Calculated properties

Task: estimate the ωB97M-V/SMD//B3LYP-D4 result for the initial intermediate of the aqueous cleavage of the Ti-O bond in Ti(OH)₃-OTi(OH)₃, a cluster model for TiO₂, by H₂O₂ with its O-O bond intact (3 further explicit waters, etchant at 1 mol/L, a path on which the metal first binds the new group; at this point: with the bond whole and a new group other than water on the metal).
Answer: Wiberg bond index (WBI) for the Ti-O bond to the departing group 1.17

Q: What does r²SCAN+rVV10 give for the reaction AlMe3 → AlMe2* + Me* (dissociative adsorption) on InAs(110) surface without adsorbates (surface supercell of 1.57 nm²) (remark: not checked against measurements)?
A: The adsorption energy prior to reaction, negative for binding is -1.26 eV, the ΔE_rxn from the separated reactants to the product is -1.06 eV and the reaction energy at the most stable site found, from separated reactants to product is -1.11 eV.

Task: estimate the ωB97M-V/SMD//B3LYP-D4 result for In–As bond cleavage in In(OH)₂(H₂O)-AsH₂ (a cluster model of InAs) by HF in aqueous solution (with 2 extra explicit water molecules and 1 M etchant, route where the new group first attaches to the metal) (remark: this method missed its lab check; the change with temperature is unreliable; the metal has fewer neighbors than in many solids, so may react far more easily than its film; the metal may hold too few waters; ωB97M-V's barriers on metals are below measured ones).
Answer: Gibbs free energy barrier at 80 °C (largest rise from the reactants or any preceding minimum) 103.5 kJ mol⁻¹ and log10 k (Eyring, per bond, k in s⁻¹, 80 °C, 1 M etchant) -2.4

Task: estimate the PBE0-D3(BJ)//ωB97X-D3(BJ) result for the oxidative addition reaction Rh(Me-amd)(CO)₂(g) + GeH₄(g) → RhH(Me-amd)(GeH₃)(CO)₂(g) (Me-amd: N,N'-dimethylacetamidinate) (remark: the same calculation in ωB97M-V missed its lab check on transition metals' reaction enthalpies).
Answer: reaction enthalpy ΔH_r (298 K) -14.8 kJ mol⁻¹

Q: What does harmonic transition-state theory on optB88-vdW//rev-vdW-DF2 give for the surface reaction SiH₃N(CH₃)₂* → SiH₂N(CH₃)₂* + H* on silicon-terminated TaSi₂(101̄2) precovered with 3.9 N(CH₃)₂/nm² (A = 1.53 nm²) (remark: the same calculation in rev-vdW-DF2 missed its lab check on clean surfaces' barriers; the layer rearranges into a higher form than its reference, and a lower one may exist; any barrier to entering the layer is left out; no saddle, as the path falls straight to the products; may be too fast, as any rise to the separated fragments isn't counted)?
A: The log10 of the unblocked reaction probability per gas-surface encounter at 300 °C (no blocking by the layer) is -3.5.

Task: estimate the G0W0@ωB97X-D3(BJ)//ωB97X-D3(BJ) result for gaseous SiCl3(dmae) (name: trichloro(2-dimethylaminoethoxy)silane) (remark: not checked against measurements).
Answer: electron binding energy of occupied level 28, numbered downward from the highest with degenerate levels taken together 32.0 eV

Q: What does r2SCAN give for an ordered alloy with Fe substituting for 1 of 8 Ti atoms in TiN (Fm3̄m) (neutral Ti7FeN8 cell of symmetry Fm-3m, in tension along [100], other stresses relaxed)?
A: The strain perpendicular to both the pulling direction and [010] at 15% axial extension is -2.2 %, the strain perpendicular to both the pulling direction and [010] at 17.5% axial extension is -2.5 % and the strain perpendicular to both the pulling direction and [010] at 20% axial extension is -2.9 %.

Q: What does r²SCAN with a full core hole give for an O atom (neighbours Ga at 1.80 Å (which has 4 O), Ga at 1.82 Å (5 O), Zn at 2.09 Å (5 O); 3.04 Å from the defect) at an O vacancy (charge +2; the missing O was bonded to 3 Ga; nearest metals Ga at 2.6 Å, Ga at 2.7 Å, Ga at 2.8 Å, Ga at 3.0 Å and Ga at 3.4 Å) in amorphous ternary oxide containing gallium and zinc in a mole ratio of 5 to 1 (1 eV line broadening, absolute energy scale set by the measured peak of ZnO) (remark: such values missed their lab check; a learned potential made the glass)?
A: The photon energy at which the O K-edge absorption cross section first reaches 0.25 Mb is 532.40 eV, the centre of gravity of the oxygen K-edge X-ray absorption spectrum over 528–548 eV is 539.07 eV, the O K-edge XAS peak position (1st of 2 peaks) is 534.8 eV and the E_peak (O K-edge XAS, 2nd of 2 peaks) is 540.4 eV.

Q: What does HSE06 on r²SCAN geometries give for an O atom (bonded to 3 In at 2.11 to 2.13 Å) in In₂O₃ in the amorphous phase (sample 6, generated by quenching, no defect introduced) (remark: such values missed their lab check; a learned potential made the glass)?
A: The ¹⁷O C_Q is 4.74 MHz.

Task: estimate the LAK on r²SCAN geometries result for hexagonal ZnO (P63mc) with V substituting for 6.25% of the Zn atoms (2.6×10²¹ cm⁻³) (non-SOC calculation, ordered array of neutral impurities, host at its undoped r2SCAN lattice constants) (remark: not checked against measurements).
Answer: host-core-aligned shift of the valence band maximum (VBM) with doping -0.030 eV, band-unfolding weight of the VBM state 73 %, percentage contribution of vanadium to the valence band maximum (VBM) 0.2 %, E_v(minority spin) − E_v(majority spin) 0.004 eV, energy shift of the bottom of the conduction band on doping, with the cores of the host atoms lined up 0.016 eV and fraction of spectral weight preserved at the conduction band edge 98 %

Task: estimate the PBEsol on HSE06 geometries result for the complex formed by a F-for-O substitution and an Y-for-Zr substitution (FO–YZr) in HfZrO₄ (Pc) (polar orthorhombic phase, Hf and Zr in alternate (001) planes, charge -1, spin 1/2, on the O site with 1 Hf and 2 Zr at a mean 2.11 Å, about C1 symmetry, nucleus: Y with 7 O at 2.14 to 3.05 Å and 1 F at 2.34 Å, part of the defect, 4.01 Å from the atom with the most spin) (remark: this charge is never the stable one).
Answer: spin-up minus spin-down electron count in the atom's Voronoi cell 0.001 electrons

Task: estimate the RPBE on rescaled r²SCAN geometries result for the Mn_Ru-O_i pair in Ru (P6₃/mmc) (separated by 2.81 Å, 3 host atoms adjacent to both, 4 Ru around O, 96-site supercell) (remark: not checked against measurements; the functionals find different magnetic states; may not be converged with the k-mesh).
Answer: E_b (positive if bound) -0.013 eV